Simulation summary

[LAK + Boltzmann transport with a constant mean free path] Tl (space group P63/mmc), r2SCAN structure (remark: not checked against measurements): transverse orbital magnetoresistance Δρ/ρ at Bλ = 100 T nm (averaged over three axes) = 1.5 %, transverse orbital magnetoresistance Δρ/ρ at Bλ = 1000 T nm (averaged over three axes) = 29 %, longitudinal orbital MR ratio [ρ(B) − ρ(0)]/ρ(0) at Bℓ = 100 T nm, three-axis mean = 0.68 %, longitudinal orbital MR ratio [ρ(B) − ρ(0)]/ρ(0) at Bℓ = 1000 T nm, three-axis mean = 12 %
[PBEsol + Boltzmann transport with a constant mean free path] Al2Ru2LaB (space group P4/mmm), relaxed using the r2SCAN functional (remark: not checked against measurements): transverse orbital magnetoresistance Δρ/ρ at Bλ = 100 T nm (averaged over three axes) = 1.7 %, transverse orbital magnetoresistance Δρ/ρ at Bλ = 1000 T nm (averaged over three axes) = 61 %, longitudinal orbital MR ratio [ρ(B) − ρ(0)]/ρ(0) at Bℓ = 100 T nm, three-axis mean = 0.51 %, longitudinal orbital MR ratio [ρ(B) − ρ(0)]/ρ(0) at Bℓ = 1000 T nm, three-axis mean = 14 %
[r2SCAN with spin–orbit coupling + Boltzmann transport with a constant mean free path] Ti5Ge3 (space group P6_3/mcm), relaxed using the r2SCAN functional (remark: not checked against measurements): transverse orbital magnetoresistance Δρ/ρ at Bλ = 100 T nm (averaged over three axes) = 1.4 %, transverse orbital magnetoresistance Δρ/ρ at Bλ = 1000 T nm (averaged over three axes) = 36 %, longitudinal orbital MR ratio [ρ(B) − ρ(0)]/ρ(0) at Bℓ = 100 T nm, three-axis mean = 0.43 %, longitudinal orbital MR ratio [ρ(B) − ρ(0)]/ρ(0) at Bℓ = 1000 T nm, three-axis mean = 9.7 %
[r2SCAN with spin–orbit coupling + Boltzmann transport with a constant mean free path] Cu2MgY2 (space group P4/mbm), relaxed using the r2SCAN functional (remark: not checked against measurements): transverse orbital magnetoresistance Δρ/ρ at Bλ = 100 T nm (averaged over three axes) = 3.2 %, transverse orbital magnetoresistance Δρ/ρ at Bλ = 1000 T nm (averaged over three axes) = 59 %, longitudinal orbital MR ratio [ρ(B) − ρ(0)]/ρ(0) at Bℓ = 100 T nm, three-axis mean = 1.1 %, longitudinal orbital MR ratio [ρ(B) − ρ(0)]/ρ(0) at Bℓ = 1000 T nm, three-axis mean = 14 %
[r2SCAN + Boltzmann transport with a constant mean free path] SnCa (space group Cmcm), r2SCAN-optimized geometry with lattice parameters c < a < b (remark: not checked against measurements): transverse orbital magnetoresistance Δρ/ρ at Bλ = 100 T nm (averaged over three axes) = 0.56 %, transverse orbital magnetoresistance Δρ/ρ at Bλ = 1000 T nm (averaged over three axes) = 24 %, longitudinal orbital MR ratio [ρ(B) − ρ(0)]/ρ(0) at Bℓ = 100 T nm, three-axis mean = 0.12 %, longitudinal orbital MR ratio [ρ(B) − ρ(0)]/ρ(0) at Bℓ = 1000 T nm, three-axis mean = 3.7 %
[HSE06 + Boltzmann transport with a constant mean free path] Nb4NiSi (space group P4/mcc), r2SCAN structure (remark: not checked against measurements): transverse orbital magnetoresistance Δρ/ρ at Bλ = 100 T nm (averaged over three axes) = 3.7 %, transverse orbital magnetoresistance Δρ/ρ at Bλ = 1000 T nm (averaged over three axes) = 79 %, longitudinal orbital MR ratio [ρ(B) − ρ(0)]/ρ(0) at Bℓ = 100 T nm, three-axis mean = 1.5 %, longitudinal orbital MR ratio [ρ(B) − ρ(0)]/ρ(0) at Bℓ = 1000 T nm, three-axis mean = 19 %
[PBEsol + Boltzmann transport with a constant mean free path] Y3AlC (space group Pm-3m), r2SCAN structure (remark: not checked against measurements; its Fermi surface is small, so slight doping could change this greatly): transverse orbital magnetoresistance Δρ/ρ at Bλ = 100 T nm (averaged over three axes) = 6.5 %, transverse orbital magnetoresistance Δρ/ρ at Bλ = 1000 T nm (averaged over three axes) = 150 %, longitudinal orbital MR ratio [ρ(B) − ρ(0)]/ρ(0) at Bℓ = 100 T nm, three-axis mean = 0.60 %, longitudinal orbital MR ratio [ρ(B) − ρ(0)]/ρ(0) at Bℓ = 1000 T nm, three-axis mean = 3.7 %
[LAK + Boltzmann transport with a constant mean free path] Nb3S4 (space group P6_3/m), relaxed using the r2SCAN functional (remark: not checked against measurements): transverse orbital magnetoresistance Δρ/ρ at Bλ = 100 T nm (averaged over three axes) = 1.9 %, transverse orbital magnetoresistance Δρ/ρ at Bλ = 1000 T nm (averaged over three axes) = 77 %, longitudinal orbital MR ratio [ρ(B) − ρ(0)]/ρ(0) at Bℓ = 100 T nm, three-axis mean = 0.99 %, longitudinal orbital MR ratio [ρ(B) − ρ(0)]/ρ(0) at Bℓ = 1000 T nm, three-axis mean = 31 %